{"compound": "hafnium tantalum nitride (HfTaN3)", "space_group": "Pcca, #54", "method": "r2SCAN", "mass per unit volume [g/cm3]": 11.01, "decomposition energy (negative if stable) [meV/atom]": -33, "cohesive energy Ec [eV per atom]": 7.32}
{"compound": "Mn9Cu3Ga4 intermetallic", "space_group": "P4/mmm, #123", "method": "r2SCAN", "bulk modulus K [GPa]": 100}
{"compound": "FeVB2O6", "space_group": "P312, #149", "method": "r2SCAN+U", "mean atomic volume [A^3/atom]": 9.2}
{"compound": "lithium titanium selenide (Li2Ti5Se8)", "space_group": "C2/m, #12", "system": "double counting: fixed, bands: r2scan, kelvin: 600", "method": "r2SCAN+DMFT at 600 K with a fixed double counting, paramagnetic", "energy gap from paramagnetic DMFT [eV]": 0.0, "largest PM-state long-lived site magnetic moment along one axis calculated with DMFT [μ_B]": 0.88, "largest instantaneous local magnetic moment along one axis from DMFT [μ_B]": 1.61}
{"compound": "copper osmium oxide (CuOs2O6)", "space_group": "P42/mnm, #136", "method": "r2SCAN+U", "shear modulus of elasticity [GPa]": 79, "elastic modulus [GPa]": 212}
{"compound": "PbGaNi2Fe2Y12", "space_group": "Immm, #71", "method": "r2SCAN", "maximum on-site magnetic moment [μ_B]": 2.13, "magnetisation μ0M [T]": 0.00, "magnitude of the spin polarization at the Fermi level [%]": 0.00, "E(lowest non-FM order) − E(FM) [meV per magnetic atom]": -12}
{"compound": "Nb5Fe4Pd", "space_group": "C2/m", "system": "double counting: fixed, bands: r2scan, kelvin: 600", "method": "r2SCAN+DMFT at 600 K with a fixed double counting, paramagnetic", "energy gap from paramagnetic DMFT [eV]": 0.0, "largest PM-state long-lived site magnetic moment along one axis calculated with DMFT [μ_B]": 0.99, "largest instantaneous local magnetic moment along one axis from DMFT [μ_B]": 2.04}
{"compound": "Cs2CuGaI6", "space_group": "Imm2", "method": "r2SCAN+rVV10", "mean atomic volume [A^3/atom]": 41.3}